Q: What does DFT-PBEsol give for the band of the torsion of OH bonded to Si (one mode per cell) at the reacting site after the step Ge-O-H* + HfCl4 → Ge-O-HfCl3* + HCl (earlier: GeCl4 binds at O-H and loses Cl as HCl, then H2O replaces the grafted group's Cl with OH, releasing HCl (three times)) on OH-terminated α-cristobalite SiO2(101) with 4.9 single Si-OH groups per nm² (1.6 nm² per periodic cell) (remark: not checked against measurements; the product may have lower forms; less sure, as it couples to atoms that were held; rough, from few k-points)?
A: The infrared intensity (per cell, summed over both in-plane directions) is 58 km/mol.

Q: What does r²SCAN+rVV10 give for the band of the umbrella of CH3 bonded to C (2 modes per cell) at the reacting site after the step ZnEt* → Zn* + Et* (earlier: ZnEt2 dissociates at its bond to Et) on bare Ru(0001) (1.0 nm² cell) (remark: not checked against measurements; the product may have lower forms)?
A: The infrared intensity (per cell, field normal to the surface) is 0.6 km/mol.

Task: estimate the r²SCAN+rVV10 result for the band of the rock of NH2 bonded to two Mo (mixed with the twist of NH2 bonded to two Mo; 2 modes per cell) at the reacting site after the step N2H4 → NH2* + NH2* (N2H4 dissociates at its N-N bond) on Mo(110) with no preadsorbed species (1.1 nm² per periodic cell) (remark: not checked against measurements; the product may have lower forms).
Answer: infrared intensity (per cell, field normal to the surface) 0.1 km/mol

Q: What does DFT-PBEsol give for the band of the bend of OH bonded to Si (mixed with the Si-O stretch of OH bonded to Si; motion of the slab's own bonds; one mode per cell) at the reacting site after the step O-H* + O-MoO2Cl* → (O)2MoO2* + HCl (earlier: MoO2Cl2 binds at O-H and loses Cl as HCl) on Si(100)-(2×1), with one OH and one H on each dimer, and every OH on the same side of the row (1.2 nm² cell) (remark: not checked against measurements; the product may have lower forms; rough, from few k-points)?
A: The infrared intensity (per cell, summed over both in-plane directions) is 84 km/mol.

Q: What does rev-vdW-DF2 give for the band of the C-O stretch of CO bonded to Ni (one mode per cell) at the reacting site after the step Ni(CO)4 → Ni(CO)3* + CO* on bare Rh(111) (1.0 nm² cell) (remark: not checked against measurements; the product may have lower forms)?
A: The infrared intensity (per cell, field normal to the surface) is 440 km/mol.

Q: What does r²SCAN+rVV10 give for the band of the symmetric N-H stretch of weakly hydrogen-bonded NH2 bonded to Si (6 modes per cell) at the reacting site before the step N-H* + HfBr4 → N-HfBr3* + HBr on β-Si3N4(0001) with surface densities of 6.0 nm⁻² for NH2 and 6.0 nm⁻² for NH (1.5 nm² per periodic cell) (remark: not checked against measurements)?
A: The infrared intensity (per cell, field normal to the surface) is 0.0 km/mol.

Task: estimate the rev-vdW-DF2 result for the band of the torsion of OH bonded to Zn (one mode per cell) at the reacting site after the step O-H* + HfCl4 → O-HfCl3* + HCl on hydroxylated (0001) surface of wurtzite ZnO with 5.6 bridging OH groups per nm² (1.1 nm² per periodic cell) (remark: not checked against measurements; the slab has an unscreened polarization field; the product may have lower forms; less sure, as it couples to atoms that were held).
Answer: infrared intensity (per cell, field normal to the surface) 12 km/mol

Q: What does rev-vdW-DF2 give for the band of the rock of BH2 bonded to Ge (one mode per cell) at the reacting site after the step BH3(g) → BH2* + H* (at two bonded surface atoms (bare Ge and bare Ge)) on otherwise H-covered Ge(110) (1.4 nm² cell) (remark: not checked against measurements; the product may have lower forms)?
A: The infrared intensity (per cell, field normal to the surface) is 0.0 km/mol.